DFT results

At the DFT (r2SCAN) level, dolomite (CaMgC2O6) (+1% [0001] uniaxial strain) shows a lowest ω_opt(Γ) (< 0 if imaginary) of 151.7 1/cm, a mean κ_lat (T = 300 K) of 7.509 W m-1 K-1, a 300 K lattice thermal conductivity (LTC) transverse to the c axis of 7.962 W m-1 K-1, a c-axis lattice thermal conductivity at 300 K of 6.601 W m-1 K-1 and a direction-averaged lattice contribution to the thermal conductivity at 300 K with every element isotopically pure of 7.559 W m-1 K-1. When unstrained CaMgC2O6 (dolomite, R-3) is measured, the thermal conductivity is 5.3 W/(m K) (293 K), the thermal conductivity is 4.7 W/(m K) (single crystal, in the basal plane, 298 K) and the thermal conductivity is 4.3 W/(m K) (single crystal, along c, 298 K).
According to PET-OMat-S+D3(BJ) (machine-learned potential), Sn2PtS4Se2 [P3m1] has a lowest ω_opt(Γ) (< 0 if imaginary) of 28.59 1/cm.
According to DFT-LDA, NaGeO6I [P312] (-3% biaxial strain in the (0001) plane) has a lowest ω_opt(Γ) (< 0 if imaginary) of 142.2 1/cm.
According to DFT (r2SCAN), monoclinic strontium calcium selenide Sr3CaSe8 [No. 3] has a lowest ω_opt(Γ) (< 0 if imaginary) of 52.98 1/cm.